4H-silicon carbide, Ta_Si defect, 4H, Si(k) site, q = +1, defect concentration 1×10²⁰ cm⁻³, free-carrier scattering neglected
functional: r²SCAN + T-matrix and Boltzmann transport
remark: this method missed its lab check on dopants that give free carriers; the defect's scattering is probably a little low
average rate of phonon scattering by defects at 2 THz: 4.2 ns⁻¹
average rate of phonon scattering by defects at 3 THz: 91 ns⁻¹
average rate of phonon scattering by defects at 4 THz: 720 ns⁻¹
average rate of phonon scattering by defects at 6 THz: 110 ns⁻¹
average rate of phonon scattering by defects at 8 THz: 79 ns⁻¹
average rate of phonon scattering by defects at 12 THz: 76 ns⁻¹

silicon, Ge_Si defect, charge state 0, 1×10²⁰ defects per cm³
functional: PBEsol (partly with r²SCAN force constants) + T-matrix and Boltzmann transport
remark: the same calculation in r2SCAN missed its lab check
average rate of phonon scattering by defects at 1 THz: 0.093 ns⁻¹
average rate of phonon scattering by defects at 1.5 THz: 0.61 ns⁻¹
average rate of phonon scattering by defects at 2 THz: 3.1 ns⁻¹
average rate of phonon scattering by defects at 3 THz: 110 ns⁻¹
average rate of phonon scattering by defects at 4 THz: 54 ns⁻¹
average rate of phonon scattering by defects at 6 THz: 38 ns⁻¹

zinc-blende BP (F-43m), Sb on P's site, neutral, 1e20 defects/cm³
functional: PBEsol (partly with r²SCAN force constants) + T-matrix and Boltzmann transport
remark: the same calculation in r2SCAN missed its lab check
average rate of phonon scattering by defects at 1.5 THz: 0.41 ns⁻¹
average rate of phonon scattering by defects at 2 THz: 1.6 ns⁻¹
average rate of phonon scattering by defects at 3 THz: 18 ns⁻¹
average rate of phonon scattering by defects at 4 THz: 330 ns⁻¹
average rate of phonon scattering by defects at 6 THz: 84 ns⁻¹
average rate of phonon scattering by defects at 8 THz: 76 ns⁻¹

zinc oxide, N_O defect, net charge -1 per defect, number density 1 x 10^20/cm^3, scattering by free charge carriers excluded
functional: r²SCAN + T-matrix and Boltzmann transport
remark: this method missed its lab check on dopants that give free carriers; the defect's scattering is probably a little low
average rate of phonon scattering by defects at 1.5 THz: 0.29 ns⁻¹
average rate of phonon scattering by defects at 2 THz: 0.81 ns⁻¹
average rate of phonon scattering by defects at 3 THz: 11 ns⁻¹
average rate of phonon scattering by defects at 4 THz: 7.3 ns⁻¹

gallium arsenide, Li_Ga defect, net charge -2 per defect, number density 1 x 10^20/cm^3, scattering by free charge carriers excluded
functional: PBEsol (partly with r²SCAN force constants) + T-matrix and Boltzmann transport
remark: the same calculation in r2SCAN missed its lab check on dopants that give free carriers; the defect's scattering is probably a little low; the change in the bonds probably reaches beyond the atoms calculated; from a small supercell, whose images affect the defect strongly
average rate of phonon scattering by defects at 0.5 THz: 0.093 ns⁻¹
average rate of phonon scattering by defects at 1 THz: 2.2 ns⁻¹
average rate of phonon scattering by defects at 1.5 THz: 31 ns⁻¹
average rate of phonon scattering by defects at 2 THz: 63 ns⁻¹
average rate of phonon scattering by defects at 3 THz: 46 ns⁻¹
average rate of phonon scattering by defects at 4 THz: 69 ns⁻¹

indium arsenide, Cl_As defect, net charge +2 per defect, number density 1 x 10^20/cm^3, scattering by free charge carriers excluded
functional: r²SCAN + T-matrix and Boltzmann transport
remark: this method missed its lab check on dopants that give free carriers; the defect's scattering is probably a little low; the host's gap nearly or wholly closes in this functional
average rate of phonon scattering by defects at 0.5 THz: 0.32 ns⁻¹
average rate of phonon scattering by defects at 1 THz: 14 ns⁻¹
average rate of phonon scattering by defects at 1.5 THz: 52 ns⁻¹
average rate of phonon scattering by defects at 2 THz: 43 ns⁻¹

monoclinic gallium oxide, H_O defect, threefold-coordinated O site with two tetrahedral Ga neighbors, +1 charge state, free-carrier scattering neglected, defect concentration 1×10²⁰ cm⁻³
functional: HSE06 (partly with r²SCAN force constants) + T-matrix and Boltzmann transport
remark: the same calculation in r2SCAN missed its lab check on dopants that give free carriers; the defect's scattering is probably a little low
average rate of phonon scattering by defects at 1.5 THz: 0.93 ns⁻¹
average rate of phonon scattering by defects at 2 THz: 3.1 ns⁻¹
average rate of phonon scattering by defects at 3 THz: 32 ns⁻¹
average rate of phonon scattering by defects at 4 THz: 48 ns⁻¹
average rate of phonon scattering by defects at 6 THz: 50 ns⁻¹

diamond (carbon), Pd_C defect, net charge +2 per defect, number density 1 x 10^20/cm^3, scattering by free charge carriers excluded
functional: HSE06 (partly with r²SCAN force constants) + T-matrix and Boltzmann transport
remark: the same calculation in r2SCAN missed its lab check on dopants that give free carriers; from a small supercell, whose images affect the defect strongly
average rate of phonon scattering by defects at 4 THz: 12 ns⁻¹
average rate of phonon scattering by defects at 6 THz: 870 ns⁻¹
average rate of phonon scattering by defects at 8 THz: 49 ns⁻¹
average rate of phonon scattering by defects at 12 THz: 38 ns⁻¹
average rate of phonon scattering by defects at 16 THz: 88 ns⁻¹
average rate of phonon scattering by defects at 24 THz: 120 ns⁻¹